DFT results

- rhombohedral CaZnAsH in R-3m: PET-OMat-S (machine-learned potential) B0 54 GPa
- CaBi2S4, neutral Bi vacancy (V_Bi) in a sheet, 28-atom supercell: DFT-LDA (remark: doubtful) ionization energy 5.7 eV
- Mg2La8Ag4ZnCu in P2/m: GGA-PBEsol mean atomic volume 27 A^3/atom
- Cu4ScInAl2Se8 in Amm2: r²SCAN enthalpy of formation -0.8 eV per atom
- tetragonal MnNi2 in I41/amd, (001) facet, 10.8 Å thick: PET-OMat-S (machine-learned potential) surface energy γ 2.1 J/m2
- TiTaVNbO8 in Pmm2: AM05 (remark: doubtful: it includes the strain energy of another functional's geometry) enthalpy of formation -2.6 eV per atom
- hexagonal LaCo2 in P6/mmm: HISS calculated electronic band gap 0.0 eV
- Hf3Zr5C4S2O2 in Pm: OFR2 (remark: doubtful: it includes the strain energy of another functional's geometry) mixing enthalpy with respect to R-3m Zr4C2SO and R-3m Hf4C2SO -1.733 meV atom⁻¹